## Mn-Fe compound MnFe4 (Fmmm), (117) surface plane
r2SCAN results
surface energy: 2.32 J/m²

## Mg2ZnSe2S (P21)
HSE06 results
calculated band gap: 3.57 eV

## BaCu2Te2 (Pnma), (210) surface
r2SCAN results
ionization energy: 4.14 eV

## ZrTaN (P4/nmm)
PBEsol results
bulk modulus: 230 GPa

## ScTa4C4 (scandium tantalum carbide) (I4/m), (100) surface plane
r2SCAN results
work function: 3.29 eV

## Zn2Ta2O7 (zinc tantalum oxide) (Fd-3m)
r2SCAN results
volume: 11.9 Å³ per atom

## MnSn2O6 (manganese tin oxide) (P42/mnm)
r2SCAN results
largest atomic moment: 2.55 μB
magnetisation: 0.35 T
lead of parallel spins over the best other order: 3 meV per magnetic atom

## CsCd(NO2)3 (R3)
the study of doping limits (r2SCAN+rVV10, against HSE06's band edges) results
n-type doping limit below the conduction-band bottom: 1.58 eV

## ZrNb2SiC (Cmcm)
r2SCAN results
shear modulus: 118 GPa
Young's modulus: 297 GPa

## Sc-Co-In compound Sc36Co13In5 (C2/m)
r2SCAN results
formation energy: -0.27 eV per atom

## Y2GaSn (P21/m), (012) surface
r2SCAN+rVV10 results
surface energy: 1.17 J/m²

## Fe3In (Pm-3m)
r2SCAN results
bulk modulus: 132 GPa

## Tb-Ni-In compound Tb2Ni2In (Cmmm)
r2SCAN results
density: 8.99 g/cm³
energy above competing phases: -35 meV/atom
states at Fermi level: 0.53 per eV per atom

## Li2SnSiS4 (I-42m)
HSE06 results
calculated least direct gap: 2.56 eV

## Cs2BaNb2O7 (cesium barium niobium oxide) (Fmm2), (100) surface plane
r2SCAN results
ionization energy: 3.33 eV

## Al32Ge15SiS16 (P-4)
r2SCANh results
calculated band gap with spin-orbit coupling: 1.90 eV
density: 2.97 g/cm³
energy above competing phases: 43 meV/atom

## Ca7Al3N2 (calcium aluminum nitride) (Cmmm)
r2SCAN results
bulk modulus: 49 GPa

## Mn-Ni-Zn compound MnNi6Zn (P4/mmm), (201) surface plane
r2SCAN results
surface energy: 2.00 J/m²

## beta-Bi2Ti4O11
r2SCAN+rVV10 results
formation energy: -2.81 eV per atom

## BaGe2O5 (Cmce), interstitial S
the study of a defect (r2SCAN, against HSE06's band edges) results
defect's formation energy in mid-gap, under the growth that favours it: 3.64 eV
interstitial's formation energy in mid-gap, from its element: 3.07 eV

## Ag2CuAsO4 (P1), Pd on Ag's site
r2SCAN, against HSE06's band edges results
defect's donor level, below the conduction-band bottom: 0.48 eV
defect's deepest level, from the nearer band edge: 0.48 eV
defect's classical barrier to capture: 0.20 eV
peak energy of the acceptor's emission: 0.41 eV

## α-GeSe, point defect Vac_Ge^{×}
r2SCAN+rVV10 results
change of the net moment by a vacancy: 0.00 μB

## Sm2HgO4 (samarium mercury oxide) (C2/m)
r2SCAN results
formation energy: -2.83 eV per atom

## SnGe2O6 (C2/c)
r2SCAN results
volume: 13.3 Å³ per atom